Calculated properties

[r2SCAN+rVV10] monoclinic CsCuSCl5 (C2/c, no. 15): density = 3.11 g/cm³, energy above competing phases = 68 meV/atom, cohesive energy = 2.80 eV/atom
[DFT (PBE)] tetragonal ScZrBi (I4/mmm, no. 139): density = 7.83 g/cm³, cohesive energy = 4.77 eV/atom, states at Fermi level = 1.18 per eV per atom
[r2SCAN+U] Zn2Fe3CrO8 (R-3m): density = 5.33 g/cm³, energy above competing phases = 0 meV/atom
[r2SCAN meta-GGA] rhombohedral Rb3CdAsBr2 (R3m, no. 160): density = 3.89 g/cm³, cohesive energy = 2.61 eV/atom